Computed values

HSEsol run on tetragonal zircon BiVO4 (I41/amd), (110) surface, 5.2 Å film finished: calculated smallest direct gap = 4.692 eV